Simulation summary

PBE+D3(BJ) predicts that the (010) face of monoclinic ordered InP0.4As0.2Sb0.4 [Cm, monoclinic] (t_film = 6.5 Å) has an E_vac − E_CBM of 4.28 eV.

DFT (PBE) predicts that the (100) face of monoclinic zinc metasilicate (ZnSiO3) [C2/m, monoclinic] (t_film = 5.0 Å) has an E_vac − E_CBM of 4.46 eV.

HSEsol predicts that a (100) film of TiO2 (about 9 Å thick) has an E_vac − E_CBM of 4.89 eV.

DFT (LDA) gives the (0001) face of hexagonal titanium germanide TiGe [P63/mmc, hexagonal] (t_film = 7.6 Å) an E_vac − E_CBM of 4.55 eV.